Ir2AcB2 [Fddd]
functional: PBE
density: 13.09 g/cm^3
cohesive energy: 6.85 eV/atom
total DOS at the Fermi energy: 0.38 per eV per atom

Ga2NiSr [Cmcm]
functional: r²SCAN
formation energy from the elements: -0.49 eV/atom